Calculated properties

compound; space group; system; method; remark; result
excess Ni atom in non-crystalline Zr2Al2O7; -; charge state +2, averaged over the lowest-energy site in each cell; r²SCAN; a learned potential made the glass; "q_Bader(Ni) 1.26 e; total magnetic moment 2 μ_B"
cubic titanium nitride; No. 225; cleavage through a sheet of Ni on Ti sites in the (100) plane, 1 Ni per 4 primitive 2D cells (2.79 nm⁻²), neutral cell, 2.12 Å interlayer gap at the cut, mixed Ti/N termination on both sides, unseparated crystal containing Ni; r²SCAN; -; "Ni Bader charge 0.59 e; minimum Ni-N distance 1.909 Å; expansion perpendicular to the sheet 0.03 Å"
hexagonal aluminum nitride; No. 186; cleavage through a sheet of interstitial Ni in the (10-10) plane, wurtzite, 1.62 Ni atoms/nm² (1 per 4 primitive surface cells), charge-neutral supercell, cleaved across an interlayer spacing of 1.79 Å, both faces terminated by Al and N, Ni at the relaxed surface after cleavage; r²SCAN; -; "Ni Bader charge -0.17 e; minimum Ni-N distance 1.812 Å; height of nickel relative to the outermost substrate atom 1.44 Å"